Simulation summary

With BEEF-vdW, on RPBE's structures, we obtain for the (12-31) Ni12P7Zr2 surface (P-6, hexagonal) (slab: large) a ΔE_ads of F* (DFT, BEEF-vdW) of -1.766 eV. With r2SCAN meta-GGA, we obtain for Bi7Ta3O18 (C2/m) a ρ of 9.33 g/cc, an energy relative to competing phases of 4 meV/atom and an energy of cohesion of 5.27 eV atom⁻¹. Experiment gives Bi7Ta3O18 (phase not stated) a density of 9.395 g/cm³ (from XRD lattice parameters). With r2SCAN+rVV10, we obtain for spinel Lu2MgS4 a computed minimum direct band gap of 2.28 eV. With r2SCAN+rVV10, we obtain for Cs8K8Pb15TcCl48 (P1) (remark: the magnetic order is undecided) a magnetic moment per atom of 0.1 μ_B/atom.